First-principles data

BHN(C(CH3)(NCH3))(CH3)* + H* formation from BH2N(C(CH3)(NCH3))(CH3)* on a (111)-oriented Cu surface; r2SCAN+rVV10//rev-vdW-DF2 (remark: the same calculation in rev-vdW-DF2 missed its lab check; a lower, chelated state may have been missed); activation energy from the adsorbed reactant 0.71 eV
yttrium and molybdenum co-doped tetragonal-phase HfO2 (P42/nmc), at 12.5% and 6.25% of cation sites, respectively, fully relaxed, single Hf26Y4Mo2O64 SQS; r2SCAN+rVV10 (remark: this method missed its lab check; the tetragonal cell is distorted, and is tetragonal only on average); energy difference from the polar Pca2_1 phase, E − E(Pca2_1) -2.8 meV per formula unit
4H-silicon carbide, F_i, 4H, q = +1, n_def = 1×10²⁰ cm⁻³, without phonon-carrier scattering, isotropic average; PBEsol (partly with r2SCAN force constants) + T-matrix and Boltzmann transport (remark: the same calculation in r2SCAN missed its lab check on dopants that give free carriers; the defect's scattering is probably a little low; rough, as an atom is too loosely held to be harmonic); κ_lat(200 K) 393 W/mK; κ_lat(400 K) 167 W/mK; κ_lat(600 K) 110 W/mK
F–Si(100)(2×1) with one Si–F bond per dimer atom, Cl atom (bonded to Zr; one of 4 alike) of intact adsorbed ZrCl4, surface concentration Γ = 0.85 nm⁻²; HSE06 ΔSCF on r2SCAN+rVV10 geometries (remark: not checked against measurements; at best metastable, as a reacted form is lower); Cl 2p3/2 binding energy minus that of Cl bonded to Zr in gaseous ZrCl4 -1.13 eV